Simulation summary

Task: estimate the r²SCAN+rVV10 result for the P21/c monoclinic phase of HfO2 with Sc dopants at 6.25% of cation sites and charge-neutralizing O vacancies at 1.56% of sites (lattice-matched to the polar phase's (001) plane under +2% biaxial strain, own minimum-energy orientation, cation disorder from a single Hf30Sc2O63 SQS).
Answer: CN_eff(Sc) 6.1, mean bond length around Sc 2.122 angstrom, CN_eff(Hf) 6.6, mean bond length around Hf 2.122 angstrom, CN_eff(O) 3.4 and mean bond length around O 2.123 angstrom

Task: estimate the r²SCAN+rVV10 result for the P21/c monoclinic phase of Hf0.5Zr0.5O2 with Sc dopants at 6.25% of cation sites and charge-neutralizing O vacancies at 1.56% of sites (lattice-matched to the polar phase's (001) plane under +1% biaxial strain, own minimum-energy orientation, cation disorder from a single Hf15Zr15Sc2O63 SQS).
Answer: CN_eff(Sc) 6.2, mean bond length around Sc 2.137 angstrom, CN_eff(Hf) 6.7, mean bond length around Hf 2.132 angstrom, CN_eff(Zr) 6.7 and mean bond length around Zr 2.144 angstrom